Within r2SCAN+D3(BJ)-ATM, nitrogen incorporated on the oxygen sublattice (4-fold site) in K1 La1 O6 Ti2 [#12] (1 out of 18) is found to have a substitution energy of 5.23 eV. CaAg2Ga2 [P4/nmm] was studied in GGA-PBEsol, where its mean density of states in a window of roughly ±0.4 eV centred on E<sub>F</sub> equals 0.441 states/eV per atom. Within GGA-PBEsol, the (100) surface of Ba2InO3F [P4/nmm] (4.2 Å film) is found to have an ionization potential of 4.43 eV. Selenium incorporated on the oxygen sublattice in delafossite LaCuO<sub>2</sub> (1 out of 16) was studied in MN12-SX, where its theoretical widest gap in the density of states around E<sub>F</sub> equals 3.375 eV and its theoretical E<sub>gap</sub> (HOMO-LUMO) equals 3.375 eV. Bi1 In1 O2 [#166] was studied in LDA, where its theoretical bandgap energy equals 0.00 eV. A (010)-oriented surface of Cd3 Cl2 O2 [#14] (10.1 Å thick film) was studied in HSE, where its ⟨d<sub>NN</sub>⟩ equals 2.260 Å, its extent of the slab's atomic coordinates along the surface normal equals 9.333 Å and its shortest interatomic distance equals 2.072 Å. A (110)-oriented surface of Cu1 Mg4 O5 [#139] (8.4 Å thick film) was studied in r²SCAN, where its mean density of states in a window of roughly ±0.2 eV centred on E<sub>F</sub> equals 0.095 states/eV per atom, its spin polarization near E<sub>F</sub> equals -99.93 % and its highest spin moment of any atom equals 0.754 μB. A (100)-oriented surface of Al1 Co1 Ti1 [#107] (4.2 Å thick film) was studied in BEEF-vdW, where its vacuum work function equals 3.97 eV. Within HISS, a (001) film of YCoAl2 (about 14 Å thick, with Ga for the outermost Al) is found to have a vacuum work function of 4.22 eV. Boron incorporated on the carbon sublattice in Au1 C1 Ti3 [#221] (1 out of 8) was studied in r²SCAN, where its unit cell dimension a equals 4.173 Å, its mean dopant–neighbour distance over the 6 closest atoms equals 2.109 Å and its lattice volume change on a per-atom basis equals 0.687 %. Within GGA-PBEsol, the neutral lutetium vacancy in Lu1 O2 Rb1 [#194] (32-site supercell) is found to have a total magnetization of the cell of 2.943 μB and a highest spin moment of any atom of 0.407 μB. The neutral palladium vacancy (site 5 of 7) in Bi1 Pd14 Pt1 [#38] (32-site supercell) was studied in vdW-DF-C09, where its mean density of states in a window of roughly ±0.4 eV centred on E<sub>F</sub> equals 1.492 states/eV per atom.